First-principles data

Calculations on SrO-terminated tetragonal SrTiO<sub>3</sub>(001), initially bare, with 0.8 O per nm² each replaced by 2 Br (in-plane supercell area: 1.21 nm2) with HSE06//r2SCAN+rVV10 yield a vacuum-referenced VBM of the slab's upper half of -6.25 eV and a LUMO level of the upper half of the slab relative to vacuum of -2.94 eV. Calculations on I-substituted H/4H-SiC(000-1) (one H atop each outermost C, 9.2 H per nm² replaced) (in-plane supercell area: 0.98 nm2) with HSE06//r2SCAN+rVV10 (remark: on the hexagonally stacked one of this polytype's two terraces; r2SCAN+rVV10 missed its lab check on level shifts; this coverage is unstable against its neighbours, or a lower structure was missed) yield a vacuum-referenced VBM of the slab's upper half of -4.17 eV and a LUMO level of the upper half of the slab relative to vacuum of -2.67 eV. Calculations on Si(110), with one H on each top Si atom, after replacing 9.6 H per nm² by I (1.25 nm² cell) with HSE06//r2SCAN+rVV10 (remark: a rebuilt layer, which a real surface needn't reach; r2SCAN+rVV10 missed its lab check on level shifts) yield a vacuum-referenced VBM of the slab's upper half of -5.41 eV and a LUMO level of the upper half of the slab relative to vacuum of -4.19 eV. Calculations on initially bare rutile SnO2(110), after replacing 0.8 O per nm² by S (1.29 nm² cell) with HSE06//r2SCAN+rVV10 (remark: sensitive to the slab's thickness) yield a vacuum-referenced VBM of the slab's upper half of -7.70 eV and a LUMO level of the upper half of the slab relative to vacuum of -6.23 eV. Calculations on H-terminated Ge(110) (one H per top Ge atom) with 2.9 HCl per nm² adsorbed (in-plane supercell area: 1.36 nm2) with r2SCAN+rVV10 (remark: a rebuilt layer, which a real surface needn't reach; this method missed its lab check on level shifts) yield a vacuum-referenced VBM of the slab's upper half of -5.21 eV and a LUMO level of the upper half of the slab relative to vacuum of -4.00 eV. Calculations on β-Si3N4(10-10) with 4.5 NH2 and 4.5 NH per nm², after adsorbing 3.0 HCl per nm² (1.32 nm² cell) with HSE06//r2SCAN+rVV10 yield a vacuum-referenced VBM of the slab's upper half of -6.71 eV and a LUMO level of the upper half of the slab relative to vacuum of -1.02 eV.